Task: estimate the r2SCAN+rVV10 result for polar Pca2₁ ZrO2 with cation-site fractions of 3.12% In and 3.12% Nb (stress-free, one quasi-random Zr30InNbO64 cell, uniform polarization reversal with the polar and spacer layers swapping roles) (remark: not checked against measurements).
Answer: energy of the switched state relative to the initial state, with the dopant sites unchanged -0.3 meV per formula unit and Psp (half the switching charge along c) 53.5 μC cm⁻²

Task: estimate the LDA result for Ce-substituted polar orthorhombic HfO2 (12.5% of cation sites) with plane-by-plane dopant filling of adjacent cation planes normal to the Pca2_1 c axis (stress-free, Hf28Ce4O64 cell, uniform polarization reversal with the polar and spacer layers swapping roles) (remark: not checked against measurements).
Answer: energy of the switched state relative to the initial state, with the dopant sites unchanged 0.0 meV per formula unit and Psp (half the switching charge along c) 50.5 μC cm⁻²

Task: estimate the r2SCAN+rVV10 result for polar orthorhombic (space group No. 29) HfO2 with Si on 6.25% of cation sites and uncompensated V_O on 1.56% of the O sublattice (stress-free, one quasi-random Hf30Si2O63 cell, uniform polarization reversal with the polar and spacer layers swapping roles) (remark: not checked against measurements).
Answer: energy of the switched state relative to the initial state, with the dopant sites unchanged 26.0 meV per formula unit and Psp (half the switching charge along c) 41.7 μC cm⁻²

Task: estimate the r2SCAN result for polar orthorhombic (Pca21) ZrO2 with Ti on 18.8% of the cation sites (stress-free, one quasi-random Zr26Ti6O64 cell, uniform polarization reversal with the polar and spacer layers swapping roles) (remark: not checked against measurements).
Answer: energy of the switched state relative to the initial state, with the dopant sites unchanged -12.9 meV per formula unit and Psp (half the switching charge along c) 39.4 μC cm⁻²

Task: estimate the r2SCAN result for polar orthorhombic (Pca21) HfO2 with 75% Zr on the cation sites, the dopants filling adjacent cation planes in turn, normal to the a axis (stress-free, Zr24Hf8O64 cell, uniform polarization reversal with the polar and spacer layers swapping roles) (remark: not checked against measurements).
Answer: energy of the switched state relative to the initial state, with the dopant sites unchanged 0.0 meV per formula unit and Psp (half the switching charge along c) 52.0 μC cm⁻²

Task: estimate the PBEsol result for wurtzite Al0.75Sc0.25N with La on 8.33% of the cation sites ((0001) film at -2% biaxial strain, one quasi-random Al32Sc12La4N48 cell, uniform polarization reversal through the layered hexagonal structure) (remark: not checked against measurements).
Answer: energy of the switched state relative to the initial state, with the dopant sites unchanged 18.0 meV per formula unit and Psp (half the switching charge along c) 120.6 μC cm⁻²

Q: What does PBEsol give for polar orthorhombic (Pca21) Hf0.5Zr0.5O2 with Gd on 3.12% of the cation sites, Sc on 3.12% of the cation sites and compensating vacancies on 1.56% of the O sites (stress-free, one quasi-random Hf15Zr15GdScO63 cell, uniform polarization reversal with the polar and spacer layers swapping roles) (remark: not checked against measurements)?
A: The energy of the switched state relative to the initial state, with the dopant sites unchanged is 11.6 meV per formula unit and the Psp (half the switching charge along c) is 49.2 μC cm⁻².

Q: What does PBEsol give for polar orthorhombic (Pca21) HfO2 with Al on 6.25% of the cation sites, Si on 3.12% of the cation sites and compensating vacancies on 1.56% of the O sites (stress-free, one quasi-random Hf29Al2SiO63 cell, uniform polarization reversal with the polar and spacer layers swapping roles) (remark: not checked against measurements)?
A: The energy of the switched state relative to the initial state, with the dopant sites unchanged is 20.0 meV per formula unit and the Psp (half the switching charge along c) is 38.0 μC cm⁻².

Task: estimate the r2SCAN+rVV10 result for polar orthorhombic (space group No. 29) HfO2 with Si on 3.12% of cation sites and uncompensated V_O on 1.56% of the O sublattice (stress-free, one quasi-random Hf31SiO63 cell, uniform polarization reversal with the polar and spacer layers swapping roles) (remark: not checked against measurements).
Answer: energy of the switched state relative to the initial state, with the dopant sites unchanged 27.6 meV per formula unit and Psp (half the switching charge along c) 49.6 μC cm⁻²

Task: estimate the r2SCAN+rVV10 result for polar orthorhombic (Pca21) ZrO2 with Sc on 6.25% of the cation sites and Nb on 6.25% of the cation sites (stress-free, one quasi-random Zr28Sc2Nb2O64 cell, uniform polarization reversal with the polar and spacer layers swapping roles) (remark: not checked against measurements).
Answer: energy of the switched state relative to the initial state, with the dopant sites unchanged 1.3 meV per formula unit and Psp (half the switching charge along c) 53.9 μC cm⁻²

Q: What does PBEsol give for Pca2₁ HfO2 with 6.25% Ce on the cation sites ((001) film at +2% biaxial strain, one quasi-random Hf30Ce2O64 cell, uniform polarization reversal through the tetragonal structure) (remark: not checked against measurements; the tetragonal structure is no minimum here, so the path may pass by others)?
A: The energy of the switched state relative to the initial state, with the dopant sites unchanged is 2.9 meV per formula unit and the Psp (half the switching charge along c) is 44.8 μC cm⁻².

Q: What does LDA give for HfO2 in the polar orthorhombic Pca2_1 structure with Gd replacing 6.25% and Ti replacing 3.12% of the cations, charge-balanced by vacancies on 1.56% of the O sites (stress-free, one quasi-random Hf29Gd2TiO63 cell, uniform polarization reversal with the polar and spacer layers swapping roles) (remark: not checked against measurements)?
A: The energy of the switched state relative to the initial state, with the dopant sites unchanged is 9.8 meV per formula unit and the Psp (half the switching charge along c) is 51.9 μC cm⁻².

Task: estimate the LDA result for aluminum-doped HfO2 in the polar Pca2_1 phase, Al on 6.25% of cation sites with compensating V_O on 1.56% of O sites ((111) film at -1% biaxial strain, one quasi-random Hf30Al2O63 cell, uniform polarization reversal with the polar and spacer layers swapping roles) (remark: not checked against measurements).
Answer: energy of the switched state relative to the initial state, with the dopant sites unchanged 20.2 meV per formula unit and Psp (half the switching charge along c) 47.4 μC cm⁻²

Task: estimate the PBEsol result for polar Pca2₁ HfO2 with cation-site fractions of 12.5% La and 6.25% W (stress-free, one quasi-random Hf26La4W2O64 cell, uniform polarization reversal with the polar and spacer layers swapping roles) (remark: not checked against measurements).
Answer: energy of the switched state relative to the initial state, with the dopant sites unchanged 12.3 meV per formula unit and Psp (half the switching charge along c) 44.9 μC cm⁻²

Q: What does PBEsol give for nickel-doped ZrO2 in the polar Pca2_1 phase, Ni on 3.12% of cation sites with compensating V_O on 1.56% of O sites (stress-free, one quasi-random Zr31NiO63 cell, uniform polarization reversal through the tetragonal structure) (remark: not checked against measurements)?
A: The energy of the switched state relative to the initial state, with the dopant sites unchanged is 20.1 meV per formula unit and the Psp (half the switching charge along c) is 50.2 μC cm⁻².

Task: estimate the LDA result for polar Pca2₁ Hf0.5Zr0.5O2 with cation-site fractions of 3.12% Sc and 3.12% Ta (stress-free, one quasi-random Hf15Zr15ScTaO64 cell, uniform polarization reversal with the polar and spacer layers swapping roles) (remark: not checked against measurements).
Answer: energy of the switched state relative to the initial state, with the dopant sites unchanged -0.2 meV per formula unit and Psp (half the switching charge along c) 56.7 μC cm⁻²

Q: What does LDA give for Pca2₁ HfO2 with 12.5% Sc on cation sites and 6.25% F on anion sites (stress-free, one quasi-random Hf28Sc4O60F4 cell, uniform polarization reversal with the polar and spacer layers swapping roles) (remark: not checked against measurements)?
A: The energy of the switched state relative to the initial state, with the dopant sites unchanged is 60.2 meV per formula unit and the Psp (half the switching charge along c) is 53.2 μC cm⁻².

Task: estimate the LDA result for Pca2₁ Hf0.5Zr0.5O2 with 6.25% Si on the cation sites ((111) film at 0% biaxial strain, one quasi-random Hf15Zr15Si2O64 cell, uniform polarization reversal with the polar and spacer layers swapping roles) (remark: not checked against measurements).
Answer: energy of the switched state relative to the initial state, with the dopant sites unchanged -2.1 meV per formula unit and Psp (half the switching charge along c) 45.3 μC cm⁻²

Task: estimate the PBEsol result for strontium-doped HfO2 in the polar Pca2_1 phase, Sr on 3.12% of cation sites with compensating V_O on 1.56% of O sites ((111) film at +1% biaxial strain, one quasi-random Hf31SrO63 cell, uniform polarization reversal with the polar and spacer layers swapping roles) (remark: not checked against measurements).
Answer: energy of the switched state relative to the initial state, with the dopant sites unchanged 16.3 meV per formula unit and Psp (half the switching charge along c) 48.2 μC cm⁻²

Q: What does r2SCAN give for Pca2₁ Hf0.5Zr0.5O2 with 3.12% Ce on the cation sites (stress-free, one quasi-random Zr16Hf15CeO64 cell, uniform polarization reversal with the polar and spacer layers swapping roles) (remark: not checked against measurements)?
A: The energy of the switched state relative to the initial state, with the dopant sites unchanged is -0.5 meV per formula unit and the Psp (half the switching charge along c) is 50.7 μC cm⁻².

Q: What does r2SCAN+rVV10 give for polar orthorhombic (Pca21) HfO2 with Y on 6.25% of the cation sites, Si on 3.12% of the cation sites and compensating vacancies on 1.56% of the O sites (stress-free, one quasi-random Hf29Y2SiO63 cell, uniform polarization reversal with the polar and spacer layers swapping roles) (remark: not checked against measurements; includes an atom's hop to another site)?
A: The energy of the switched state relative to the initial state, with the dopant sites unchanged is 25.1 meV per formula unit and the Psp (half the switching charge along c) is 44.1 μC cm⁻².

Q: What does r2SCAN give for polar orthorhombic (Pca21) HfO2 with La on 12.5% of the cation sites and F on 6.25% of the anion sites (stress-free, one quasi-random Hf28La4O60F4 cell, uniform polarization reversal with the polar and spacer layers swapping roles) (remark: not checked against measurements)?
A: The energy of the switched state relative to the initial state, with the dopant sites unchanged is 66.8 meV per formula unit and the Psp (half the switching charge along c) is 41.9 μC cm⁻².

Task: estimate the r2SCAN+rVV10 result for Pca2₁ ZrO2 with 6.25% Ge on the cation sites ((111) film at -1% biaxial strain, one quasi-random Zr30Ge2O64 cell, uniform polarization reversal through the tetragonal structure) (remark: not checked against measurements).
Answer: energy of the switched state relative to the initial state, with the dopant sites unchanged 4.3 meV per formula unit, Psp (half the switching charge along c) 45.4 μC cm⁻² and spontaneous polarization along the film normal 26.9 μC cm⁻²

Q: What does r2SCAN give for scandium-doped ZrO2 in the polar Pca2_1 phase, Sc on 6.25% of cation sites with compensating V_O on 1.56% of O sites ((111) film at -1% biaxial strain, one quasi-random Zr30Sc2O63 cell, uniform polarization reversal through the tetragonal structure) (remark: not checked against measurements)?
A: The energy of the switched state relative to the initial state, with the dopant sites unchanged is 2.8 meV per formula unit and the Psp (half the switching charge along c) is 49.7 μC cm⁻².

Task: estimate the r2SCAN result for Pca2₁ Hf0.5Zr0.5O2 with 6.25% Te on the cation sites (stress-free, one quasi-random Hf15Zr15Te2O64 cell, uniform polarization reversal with the polar and spacer layers swapping roles) (remark: not checked against measurements).
Answer: energy of the switched state relative to the initial state, with the dopant sites unchanged -0.1 meV per formula unit and Psp (half the switching charge along c) 47.8 μC cm⁻²

Task: estimate the r2SCAN+rVV10 result for Mo-doped polar orthorhombic (Pca2_1) ZrO2 with Mo on 12.5% of the cation sites and compensating vacancies on 6.25% of the cation sites (stress-free, one quasi-random Zr26Mo4O64 cell, uniform polarization reversal with the polar and spacer layers swapping roles) (remark: not checked against measurements).
Answer: energy of the switched state relative to the initial state, with the dopant sites unchanged 7.9 meV per formula unit and Psp (half the switching charge along c) 40.4 μC cm⁻²

Q: What does LDA give for gadolinium-doped ZrO2 in the polar Pca2_1 phase, Gd on 6.25% of cation sites with compensating V_O on 1.56% of O sites ((111) film at -1% biaxial strain, one quasi-random Zr30Gd2O63 cell, uniform polarization reversal with the polar and spacer layers swapping roles) (remark: not checked against measurements)?
A: The energy of the switched state relative to the initial state, with the dopant sites unchanged is 12.0 meV per formula unit and the Psp (half the switching charge along c) is 46.9 μC cm⁻².

Q: What does r2SCAN+rVV10 give for Pca2₁ HfO2 with 6.25% Si on the cation sites ((111) film at +1% biaxial strain, one quasi-random Hf30Si2O64 cell, uniform polarization reversal through the tetragonal structure) (remark: not checked against measurements; the tetragonal structure is distorted)?
A: The energy of the switched state relative to the initial state, with the dopant sites unchanged is 3.9 meV per formula unit, the Psp (half the switching charge along c) is 35.8 μC cm⁻² and the spontaneous polarization along the film normal is 20.7 μC cm⁻².

Task: estimate the r2SCAN+rVV10 result for Pca2₁ Hf0.5Zr0.5O2 with 3.12% Ti on the cation sites (stress-free, one quasi-random Zr16Hf15TiO64 cell, uniform polarization reversal with the polar and spacer layers swapping roles) (remark: not checked against measurements).
Answer: energy of the switched state relative to the initial state, with the dopant sites unchanged 0.3 meV per formula unit and Psp (half the switching charge along c) 53.8 μC cm⁻²

Q: What does PBEsol give for lead-doped Hf0.5Zr0.5O2 in the polar Pca2_1 phase, Pb on 3.12% of cation sites with compensating V_O on 1.56% of O sites (stress-free, one quasi-random Zr16Hf15PbO63 cell, uniform polarization reversal with the polar and spacer layers swapping roles) (remark: not checked against measurements)?
A: The energy of the switched state relative to the initial state, with the dopant sites unchanged is 23.7 meV per formula unit and the Psp (half the switching charge along c) is 50.3 μC cm⁻².

Q: What does r2SCAN give for strontium-doped ZrO2 in the polar Pca2_1 phase, Sr on 3.12% of cation sites with compensating V_O on 1.56% of O sites ((001) film at +1% biaxial strain, one quasi-random Zr31SrO63 cell, uniform polarization reversal with the polar and spacer layers swapping roles) (remark: not checked against measurements)?
A: The energy of the switched state relative to the initial state, with the dopant sites unchanged is 15.9 meV per formula unit and the Psp (half the switching charge along c) is 42.8 μC cm⁻².

Task: estimate the r2SCAN result for Pca2₁ ZrO2 with 6.25% Sn on the cation sites (stress-free, one quasi-random Zr30Sn2O64 cell, uniform polarization reversal with the polar and spacer layers swapping roles) (remark: not checked against measurements).
Answer: energy of the switched state relative to the initial state, with the dopant sites unchanged 0.0 meV per formula unit and Psp (half the switching charge along c) 48.5 μC cm⁻²